Simulation summary

Crystal & Case & Theory & Final N$_{vac}$(As) & Final N$_{vac}$(Ga) & Final N$_{vac}$(In) & Number of displaced atoms remaining (interstitial, off-site or antisite) & N$_{repl}$ (same-species replacements) & Final PKA distance d$_{final}$ from its starting site [Å] \\
\hline
InGaAs2 & recoiling As atom, CuAu-ordered zinc blende structure, bonded to 2 Ga and 2 In, 144-atom cell at 0 K, kicked along [-1 0.25 0.08], 41° from pointing at a bonded neighbour, on a line that passes 1.6 Å from the Ga atom 1.9 Å ahead, one trajectory after a recoil of 17.2 eV & r2SCAN molecular dynamics & 1 & 0.00 & 0.00 & 3 & 0.00 & 4.2 \\